First-principles data

[EAM (force field)] cubic TiFeCuAl (1 1 0) surface in #216, film thickness 8.3 Å: surface energy γ = 1.45 J/m^2
[r²SCAN] Si2GeSn in P2/m: a = 7.072 angstrom, b lattice parameter = 4.074 angstrom, unit-cell edge length c = 7.114 angstrom, volumetric mass density = 4.254 g/cm3, average nearest-neighbour interatomic distance = 2.459 angstrom, lattice parameter β (conventional cell) = 109.5 degrees
[r²SCAN] Fe2NiTe2, vanadium atom occupying a Fe lattice site in a sheet, on 1 of 8 sublattice sites (remark: doubtful): energy of substitution = -0.83 eV
[r2SCAN+SOC] monoclinic Ta5Pt (1 1 0) surface in #12, film thickness 9.5 Å: computed Eg = 0.00 eV
[r²SCAN] monoclinic InSeO3F in #11, P atom occupying an O lattice site (2-fold site), on 1 of 12 sublattice sites: energy of substitution = 4.74 eV
[r2SCAN+rVV10] hexagonal MoPt3 in #194: atomic volume = 15.1 Å³ per atom
[GGA-PBEsol] fergusonite gadolinium niobate (1 1 0) surface, film thickness 9.6 Å: highest spin moment of any atom = 6.872 μ_B
[r2SCAN+rVV10] tetragonal Nb7Au in #123, neutral B interstitial, supercell of 32 atoms: density of states within about 0.4 eV of the Fermi energy = 0.812 states/eV per atom